{"compound": "NdSbTe", "space_group": "P4/nmm", "system": "121Sb Mössbauer spectrum", "method": "r²SCAN+rVV10", "antimony isomer shift referenced to InSb [mm/s]": -1.10, "nuclear quadrupole coupling constant of antimony [mm/s]": 19.60, "electric field gradient V_zz at Sb [×10²¹ V/m²]": -44.7, "(V_xx − V_yy)/V_zz at the Sb site": 0.00}
{"compound": "CoIn2O4", "space_group": "Fd-3m", "method": "r²SCAN+U", "shear modulus [GPa]": 60.8, "Young's modulus of elasticity [GPa]": 162, "Poisson's coefficient ν": 0.33, "theoretical density [g/cm^3]": 6.53, "bulk modulus of elasticity [GPa]": 157, "universal anisotropy index (5G_V/G_R + K_V/K_R − 6)": 0.29}
{"compound": "monoclinic yttrium telluride (Y5Te6)", "space_group": "C2/m, No. 12", "method": "r²SCAN+rVV10", "C11 [GPa]": 95.2, "C12 [GPa]": 24.4, "C13 [GPa]": 39.2, "C22 [GPa]": 94.6, "C23 [GPa]": 38.0, "C33 [GPa]": 79.4}
{"compound": "trigonal lithium thallium tin bromide (LiTlSnBr6)", "space_group": "P-31c, No. 163", "method": "r²SCAN+rVV10", "m_e* [mₑ]": 1.30}
{"compound": "orthorhombic Sc-Cu-Al compound ScCu6Al6", "space_group": "Immm, No. 71", "method": "r2SCAN meta-GGA", "volume-specific absorption cross-section σ_abs/V of a small sphere in H₂O (400–700 nm) [μm²/μm³]": 14, "volume-specific absorption cross-section σ_abs/V of a small sphere in H₂O (700–1350 nm) [μm²/μm³]": 4.8}
{"compound": "orthorhombic K2B2Se3O10", "space_group": "Pnma, No. 62", "method": "r2SCAN meta-GGA", "oxygen 2p occupation number per atom": 4.9, "VBM-referenced center of mass of the occupied O 2p partial DOS [eV]": -2.70}
{"compound": "monoclinic Nb-W-Mo compound NbWMo3", "space_group": "C2/m, No. 12", "method": "r2SCAN meta-GGA", "C11 [GPa]": 458, "C12 [GPa]": 158, "C13 [GPa]": 165, "C22 [GPa]": 466, "C23 [GPa]": 159, "C33 [GPa]": 457}
{"compound": "rhombohedral Na2Sn(OH)6", "space_group": "R-3, No. 148", "method": "r²SCAN+rVV10", "C15 [GPa]": 1.8}
{"compound": "orthorhombic lanthanum iridium palladium silicide (La3Ir2Pd2Si4)", "space_group": "Immm, No. 71", "method": "r2SCAN meta-GGA", "avg. Bader charge (La) [e]": 1.58, "avg. Bader charge (Ir) [e]": -1.43, "avg. Bader charge (Pd) [e]": -1.07, "avg. Bader charge (Si) [e]": 0.06}
{"compound": "La2Au3Al4Si2", "space_group": "Cmmm", "method": "r2SCAN meta-GGA", "volume [A^3/atom]": 20.3}
{"compound": "monoclinic NaMg3(HPO4)2(PO4)", "space_group": "C2/c, No. 15", "method": "r2SCAN meta-GGA", "electron effective mass m_e* at 11° from a [mₑ]": 0.45, "m_e* along b [mₑ]": 0.48, "electron effective mass along a direction 11° from the reciprocal axis c* [mₑ]": 0.51}
{"compound": "monoclinic Na2MgGeO4", "space_group": "Pc, No. 7", "method": "r2SCAN meta-GGA", "electron DOS effective mass [mₑ]": 0.41, "conduction band effective density of states N_c at 300 K [per cm³]": 6.7e+18, "energy distance from the lowest conduction band to the next [eV]": 3.10, "hole eff. mass [mₑ]": 8.0, "density-of-states mass m_d* for holes [mₑ]": 9.0, "effective density of states at the valence band edge at 300 K [per cm³]": 6.8e+20}
{"compound": "tetragonal Y-Sc-Mg compound Y2ScMg", "space_group": "P4/mmm, No. 123", "method": "r2SCAN meta-GGA", "bulk modulus B [GPa]": 43}
{"compound": "tetragonal Sc-Ti-Pt compound ScTiPt6", "space_group": "P4/mmm, No. 123", "method": "r2SCAN meta-GGA", "C11 [GPa]": 346, "C12 [GPa]": 186, "C13 [GPa]": 184, "C33 [GPa]": 347, "C44 [GPa]": 132, "C66 [GPa]": 134}
{"compound": "trigonal WMo3Te2Se4S2", "space_group": "P3m1, No. 156", "method": "r²SCAN+rVV10", "volume-specific absorption cross-section σ_abs/V of a small sphere in H₂O (400–700 nm) [μm²/μm³]": 6.1, "volume-specific absorption cross-section σ_abs/V of a small sphere in H₂O (700–1350 nm) [μm²/μm³]": 0.74}
{"compound": "tetragonal Ca-Y-In compound CaY2In", "space_group": "P4/mmm, No. 123", "method": "r2SCAN meta-GGA", "ε_2^inter(0.5 eV)": 28, "ε_2^inter(0.75 eV)": 30, "ε_2^inter(1 eV)": 32, "ε_2^inter(1.25 eV)": 28, "ε_2^inter(1.5 eV)": 27, "ε_2^inter(2 eV)": 11}
{"compound": "hexagonal Hf-Cr-Ga compound Hf6CrGa2", "space_group": "P-62m, No. 189", "method": "r2SCAN meta-GGA", "density of states at the Fermi level with spin-orbit coupling [per eV per atom]": 0.66}
{"compound": "tetragonal Sr4BiTe2Br", "space_group": "I4/mmm, No. 139", "method": "r²SCAN+rVV10 shifted to the HSE06 gap", "refractive index n (λ → ∞)": 2.48, "ε_∞": 6.16, "index of refraction at 589 nm": 2.85, "birefringence in the long-wavelength limit": 0.057, "birefringence Δn at 589 nm": 0.063, "direct-transition absorption onset at α = 1 × 10⁴ cm⁻¹ [eV]": 1.63}
{"compound": "AuBi", "space_group": "Cmcm", "method": "r2SCAN meta-GGA", "remark": "elastically unstable", "C11 [GPa]": 105, "C12 [GPa]": 65.6, "C13 [GPa]": 82.8, "C22 [GPa]": 134, "C23 [GPa]": 79.0, "C33 [GPa]": 104}
{"compound": "monoclinic magnesium iron chloride (MgFe2Cl8)", "space_group": "C2/m, No. 12", "method": "HSE06 hybrid DFT", "calculated minimum direct energy gap [eV]": 3.49}
{"compound": "monoclinic SrMnP2O7", "space_group": "P21/c, No. 14", "method": "r²SCAN+U", "B/G": 1.82, "longitudinal sound velocity v_L [km s⁻¹]": 5.69, "speed of sound (transverse waves) [km s⁻¹]": 3.20, "average sound velocity [km s⁻¹]": 3.56, "characteristic Debye temperature Θ [K]": 449, "amorphous limit of the lattice thermal conductivity [W/(m·K)]": 1.2}
{"compound": "Ba3CrO5", "space_group": "I4/mcm", "method": "r²SCAN+U", "net magnetization [Bohr magnetons per atom]": 0.00}
{"compound": "triclinic magnesium tin nitride (Mg4SnN4)", "space_group": "P-1, No. 2", "method": "r2SCAN meta-GGA", "C45 [GPa]": 11.4, "C46 [GPa]": -1.7, "C56 [GPa]": -6.9}
{"compound": "orthorhombic Y3O2N", "space_group": "Pnma, No. 62", "method": "r2SCAN meta-GGA", "ρλ along the worst axis [×10⁻¹⁶ Ω m²]": 14.4}